compound, space group, system, method, remark, result
ThFe2Co3, Cmmm, (131) surface, DFT-r2SCAN, -, work function 3.64 eV
Ag2Ba2Te3, C2/m, -, SCAN, -, magnetic moment 0.00 μB per atom
PbSe2 (lead diselenide), I4/mcm, -, r²SCAN+rVV10, -, elongation of the equilibrium shape 1; flatness of the equilibrium shape 1.2; share of the equilibrium shape on its main form of face 63 %; mean surface energy of the equilibrium shape 0.42 J/m²; formation energy of a 5 nm particle -0.326 eV per atom; sphericity of the equilibrium shape 0.93
CoCr2Se4, C2/m, -, DFT-r2SCAN, -, magnetic moment 0.00 μB per atom
SbAsSe3, P21/c, (010) surface, DFT-r2SCAN, -, semilocal ionisation energy 5.51 eV; semilocal electron affinity 3.91 eV
Ba3I8Rb2, C2/m, -, r²SCAN+rVV10, -, formation energy -1.89 eV per atom
Ca3SnTe4, P4/mmm, -, DFT-PBEsol, -, density 4.97 g/cm³; energy above competing phases 11 meV/atom
Hg2Se4Sn (0 0 1) surface, I-4, -, the study of adsorption in HSE06+D4 (starting from r²SCAN+rVV10's structures), at this coverage, adsorption energy of H by HSE06+D4 0.62 eV
Ba8Nb4O24Ti3, P3m1, -, DFT-HSE06, -, formation energy -3.08 eV per atom
B3BaLiS6, Cc, -, DFT-r2SCAN, -, magnetic moment 0.00 μB per atom
As2BaCu6 (0 0 1) surface, P4/mmm, -, DFT-PBEsol, -, work function 1.54 eV
CuRh4, R-3m, -, DFT-r2SCAN, -, volume 13.4 Å³ per atom
Zr4Cu3, I4/mmm, (107) surface, DFT-r2SCAN, -, surface energy 1.74 J/m²
BiInSe3, R3m, "neutral Va_{Se}, Se-rich chemical potentials", HSE06+D3, -, formation energy 1.93 eV
AsCaLi, Pnma, -, G0W0 from r²SCAN (with r²SCAN's spin-orbit coupling added), -, calculated least direct gap by G0W0 with spin-orbit coupling 2.36 eV; calculated excess of the least direct gap over the band gap by G0W0 with spin-orbit coupling 0.02 eV
BiTe3Tm, R3m, -, r²SCAN+rVV10, -, volume 33.9 Å³ per atom